Computed values

## NH3 adsorbed on Ir(111) precovered with 1.2 (MeCp) per nm², 1.61 nm² cell
rev-vdW-DF2 results
d_min(N–Ir), adsorbate N to surface Ir: 2.15 Å
length of the longest N-H bond within the adsorbed species: 1.03 Å